DFT-r2SCAN gives Sr3Cu8Sn4 (space group P63mc) an atomic volume of 20 Å3/atom.